Calculated properties

At the r2SCAN level, tetragonal Mo2FePt (space group P4/mmm) shows a plasma frequency of 5.23 eV, a rms Fermi velocity of 4.59 ×10⁵ m/s, a resistivity times mean free path of 8.87 ×10⁻¹⁶ Ω m², a lowest plasma frequency of 4.54 eV, a highest plasma frequency of 5.55 eV and a resistivity times mean free path along best axis of 8.07 ×10⁻¹⁶ Ω m².

At the r2SCAN level, ScMgInSn (space group Pmmm) (remark: metallic, and in good metals electrons carry most of the heat) shows a bulk over shear modulus of 2.19, a longitudinal sound speed of 4.24 km/s, a transverse sound speed of 2.26 km/s, a mean sound speed of 2.52 km/s, a Debye temperature of 267 K and a minimum lattice thermal conductivity of 0.62 W/(m K).

At the r2SCAN level, tetragonal CsBi4F13 (space group I-4) shows an electron mass (in the ab plane) of 4.3 m_e and an electron mass (along c) of 0.98 m_e.

At the r2SCAN level, AlTi7N8 (space group Fm-3m) shows a colour CIELAB (L*) of 83, a colour CIELAB (a*) of 0.00, a colour CIELAB (b*) of 58 and a colour CIELAB (C*) of 58.

At the r²SCAN+rVV10 level, rhombohedral As2TeSe2 (space group R3m) shows a field gradient Vzz (Te) of -4.51 ×10²¹ V/m² and a field gradient's asymmetry (Te) of 0.00.

At the r²SCAN+rVV10 level, hexagonal Ni2PTe2 (space group P6_3/mmc) shows a mean Bader charge (Ni) of 0.14 e, a mean Bader charge (P) of -0.24 e and a mean Bader charge (Te) of -0.02 e.

According to r2SCAN, cubic ScCuZnIn (space group F-43m) has a mean Bader charge (Sc) of 1.44 e, a mean Bader charge (Cu) of -0.73 e, a mean Bader charge (Zn) of -0.53 e and a mean Bader charge (In) of -0.18 e.

At the r2SCAN level, tetragonal CoNi9Sb2 (space group P4/mmm) shows a states at the Fermi level of 0.94 per eV per atom.

At the r2SCAN level, monoclinic ordered In0.2Ga0.4Al0.4 (space group C2/m) shows a mean Bader basin volume (In) of 24.3 Å³, a mean Bader basin volume (Ga) of 24.4 Å³ and a mean Bader basin volume (Al) of 13.5 Å³.

According to r2SCAN, hexagonal K3NaOs2O9 (space group P6_3/mmc) has a reflectance (450 nm) of 19 %, a reflectance (550 nm) of 16 %, a reflectance (633 nm) of 13 % and a reflectance (650 nm) of 13 %.

According to r²SCAN+rVV10, orthorhombic Ba2Cu2As3 (space group Cmcm) has a nearest neighbours (Cu–As) of 2.32 Å and a nearest neighbours (Ba–As) of 3.37 Å.

At the r2SCAN level, monoclinic Y2IrSn2 (space group C2/m) (remark: metallic, and in good metals electrons carry most of the heat) shows a bulk over shear modulus of 2.02, a longitudinal sound speed of 4.24 km/s, a transverse sound speed of 2.31 km/s, a mean sound speed of 2.58 km/s, a Debye temperature of 266 K and a minimum lattice thermal conductivity of 0.59 W/(m K).